Calculated properties

- orthorhombic Nb₃B₄(101) on a rhombohedral MgTiO₃(101̄4) substrate: r2SCAN+rVV10 (remark: this method failed a lab check: work of separation) work of separation 1.73 J/m²
- Pnma SrCaGe(101) on Ibam SiSe2(100): r2SCAN+rVV10 work of separation 0.41 J/m², shortest distance across 2.45 Å, interface dipole -1.21 eV
- Bi(0001)/MoC(101̄1) interface: r2SCAN+rVV10 work of separation 1.18 J/m², work of adhesion (at most twice the metal's surface energy) 0.62 J/m², contact angle 0 degrees, spacing 2.56 Å
- tetragonal ZrSiS(001) on a D03 Fe₃Al(100) substrate: r2SCAN+rVV10 work of separation 1.89 J/m², shortest distance across 2.24 Å, contact potential 0.84 eV
- trigonal CaMg₂Bi₂(0001) on a tetragonal AlGaAs₂(001) [zincblende (100)] substrate: r2SCAN+rVV10 work of separation 1.02 J/m², shortest distance across 2.54 Å, interface dipole -1.19 eV
- rhombohedral CdCN₂(112̄0) on a cubic Na₂S(110) substrate: r2SCAN+rVV10 work of separation 0.84 J/m², shortest distance across 2.37 Å, interface dipole 0.22 eV
- orthorhombic Rb₂ZnCl₄(001) on an orthorhombic Te₂SO₇(010) substrate: r2SCAN+rVV10 work of separation 0.22 J/m², shortest distance across 2.80 Å, interface dipole 0.07 eV
- Pnma NaMgF3(001) on Ia-3 Ho2O3(110): r2SCAN+rVV10 work of separation 1.04 J/m², shortest distance across 2.07 Å, interface dipole 1.18 eV
- Cmcm CaTi2O4(001) on P-31m BaSb2O6(11-20): r2SCAN+rVV10 (remark: this method failed a lab check: work of separation) work of separation 2.90 J/m²
- P-3m1 Co2AlSi2(11-20) on I4/mcm RbN3(001): r2SCAN+rVV10 (remark: this method failed a lab check: work of separation) work of separation 0.95 J/m²
- half-Heusler YNiSb(110) on a cubic CdSe(110) substrate: r2SCAN+rVV10 work of separation 1.75 J/m², shortest distance across 2.48 Å, interface dipole -0.87 eV
- W(110)/ZrSiO₄(100) interface: r2SCAN+rVV10 (remark: this method failed a lab check: a work of adhesion's change between two substrates) work of separation 1.22 J/m², work of adhesion (at most twice the metal's surface energy) 1.22 J/m², contact angle 133 degrees
- I-4 Ni3P(110) on P63/mmc Mg(0001): r2SCAN+rVV10 work of separation 2.23 J/m², shortest distance across 2.44 Å, contact potential 1.01 eV
- orthorhombic YSi(010) on a hexagonal Mo₂GaC(101̄0) substrate: r2SCAN+rVV10 work of separation 1.61 J/m², shortest distance across 2.46 Å, contact potential -1.84 eV
- Ag(001)/B-terminated ZrB₂(0001) interface: r2SCAN+rVV10 work of separation 2.90 J/m², work of adhesion (at most twice the metal's surface energy) 2.59 J/m², contact angle 0 degrees, spacing 2.16 Å
- hexagonal Ba₄Ta₂O₉(0001) on a trigonal La₂O₂Se(0001) substrate: r2SCAN+rVV10 work of separation 0.55 J/m², shortest distance across 2.38 Å, interface dipole -2.28 eV
- cubic TbHg(110) on a half-Heusler DyNiSb(110) substrate: r2SCAN+rVV10 (remark: this method failed a lab check: work of separation) work of separation 2.09 J/m²
- hexagonal Hf(101̄0) on a tetragonal PtS(110) substrate: r2SCAN+rVV10 (remark: this method failed a lab check: work of separation) work of separation 4.30 J/m²
- hexagonal Cr₂AlC(0001) on a hexagonal AlN(112̄0) substrate: r2SCAN+rVV10 (remark: this method failed a lab check: work of separation) work of separation 2.93 J/m²
- hexagonal BaNiO₃(112̄0) on a rock-salt NaH(100) substrate: r2SCAN+rVV10 work of separation 0.70 J/m², shortest distance across 2.32 Å, interface dipole 0.45 eV
- tetragonal MoSi₂(001) on a defect chalcopyrite ZnIn₂Se₄(100) substrate: r2SCAN+rVV10 (remark: this method failed a lab check: work of separation) work of separation 0.78 J/m²
- rhombohedral B₁₃C₂(011̄5) on a tetragonal FePt(101) substrate: r2SCAN+rVV10 work of separation 3.82 J/m², shortest distance across 1.94 Å, contact potential 0.92 eV
- tetragonal InGaSb₂(100) [zincblende (110)] on a tetragonal CuGaS₂(110) substrate: r2SCAN+rVV10 work of separation 0.57 J/m², shortest distance across 2.57 Å, interface dipole -0.67 eV
- orthorhombic PtO₂(110) on a cubic PbSe(100) substrate: r2SCAN+rVV10 work of separation 1.43 J/m², shortest distance across 2.32 Å, interface dipole 2.50 eV